Computed values

With r²SCAN, we obtain for CuEuGa$_{2}$Zn (space group I2$_{1}$2$_{1}$2$_{1}$, orthorhombic) a V/N of 18.5 Å3/atom. With r²SCAN, we obtain for AlAu$_{2}$Fe$_{7}$Zr$_{2}$ (space group P2$_{1}$, monoclinic) (pair in the middle configuration) a minimum Al–Al separation of 4.278 Å. With PBEsol+D3, we obtain for Ge substituting for P (site 2 of 4) in a sheet of SiP2 (1 in 32) a cell spin magnetic moment of 0.999 Bohr magnetons and a largest on-site spin moment of 0.117 Bohr magnetons. With PBEsol+D3, we obtain for Bi substituting for Te (site 2 of 6) in CsSiTe3 (space group Cc) (1 in 24) a cell spin magnetic moment of 1 Bohr magnetons and a largest on-site spin moment of 0.578 Bohr magnetons.